* Mo$_2$W$_7$ (space group P$\bar{3}$m1): RPA@r2SCAN formation energy per atom 0.01 eV atom⁻¹
* K$_2$BiSbO$_4$ (space group C2): r2SCAN+D3(BJ) (remark: doubtful: it includes the strain energy of another functional's geometry) formation energy per atom -1.61 eV atom⁻¹
* CoZn (space group P4/mmm): RPA@PBEsol (remark: doubtful: it includes the strain energy of another functional's geometry) formation energy per atom 0.03 eV atom⁻¹
* CaZrN$_2$ (space group I4$_1$/amd): RPA@r2SCAN formation energy per atom -1.55 eV atom⁻¹
* Co$_3$Pt (space group P$\bar{6}$m2): PBEsol formation energy per atom 0.04 eV atom⁻¹
* BaCa$_2$Zn$_2$MgCd (space group R3m): SG4 formation energy per atom -0.10 eV atom⁻¹
* InAl$_4$NSb$_4$ (space group R3m): PBEsol formation energy per atom 0.04 eV atom⁻¹
* ReVNb₂S₈ (space group Imm2, No. 44): rVV10 formation energy per atom -1.00 eV atom⁻¹
* TaCoAl (space group P-62m): rMS-RPBEl (remark: doubtful: it includes the strain energy of another functional's geometry) formation energy per atom -0.34 eV atom⁻¹
* La$_2$Pt$_4$InSn$_3$ (space group P$\bar{4}$m2): MS2 formation energy per atom -0.95 eV atom⁻¹
* Sn$_2$HfGeO$_6$ (space group R3): LDA (remark: doubtful: it includes the strain energy of another functional's geometry) formation energy per atom -2.30 eV atom⁻¹
* SnHg$_2$ZnTe$_4$ (space group P$\bar{4}$m2): r2SCAN+rVV10+SOC formation energy per atom -0.16 eV atom⁻¹
* FeCo$_3$Ni$_3$ (space group I4mm): PET-OMat-S (machine-learned potential) formation energy per atom -0.01 eV atom⁻¹
* Al7As3Sb4 (space group R3): PET-MAD-S 1.6 (machine-learned potential) formation energy per atom -0.39 eV atom⁻¹
* Rb$_2$AsSnH (space group P2$_1$/m): r2SCAN formation energy per atom -0.42 eV atom⁻¹
* La$_3$TiAl$_2$O$_9$ (space group P$\bar{3}$m1): PBEsol formation energy per atom -3.38 eV atom⁻¹
* TaNbS$_5$ (space group P4/nmm): PBEsol formation energy per atom -0.59 eV atom⁻¹
* Zr$_3$VSb$_2$As$_2$ (space group P$\bar{6}$m2): PBEsol formation energy per atom -0.83 eV atom⁻¹
* YPdSb2 (space group P4/nmm): r2SCAN formation energy per atom -0.88 eV atom⁻¹
* Y$_2$PdMn$_3$Al$_4$ (space group P$\bar{4}$m2): HSE06 formation energy per atom -0.37 eV atom⁻¹
* MgNbPt$_2$ (space group P4/mmm): RPA@r2SCAN formation energy per atom -0.78 eV atom⁻¹
* Fr$_2$KScCl$_6$ (space group Fm$\bar{3}$m): PET-MAD-S 1.6 (machine-learned potential) formation energy per atom -2.42 eV atom⁻¹
* perovskite KNiF3 (space group Pm-3m): PBEsol formation energy per atom -2.17 eV atom⁻¹
* PdAu$_6$Al (space group P4/mmm): PBEsol formation energy per atom -0.17 eV atom⁻¹
* Fe6CoAl (space group P4/mmm): PBEsol formation energy per atom -0.10 eV atom⁻¹
* CuZnTe$_2$ (space group P3m1): LDA (remark: doubtful: it includes the strain energy of another functional's geometry) formation energy per atom -0.13 eV atom⁻¹
* InSbSe$_2$ (space group R3m): HSE06 (remark: doubtful: it includes the strain energy of another functional's geometry) formation energy per atom -0.26 eV atom⁻¹
* MnIr$_4$Al$_5$ (space group P4/mmm): OFR2 (remark: doubtful: it includes the strain energy of another functional's geometry) formation energy per atom -0.82 eV atom⁻¹
* SnGa$_4$O$_7$ (space group Pc): HSE06 (remark: doubtful: it includes the strain energy of another functional's geometry) formation energy per atom -1.73 eV atom⁻¹
* NdCuIn3 (space group I4mm): r2SCAN (remark: doubtful: it includes the strain energy of another functional's geometry) formation energy per atom -0.43 eV atom⁻¹
* PSb$_2$Te$_4$ (space group R$\bar{3}$m): r2SCAN+rVV10 formation energy per atom 0.06 eV atom⁻¹
* SrLi2Pd (space group Cmcm): HSE06 formation energy per atom -0.38 eV atom⁻¹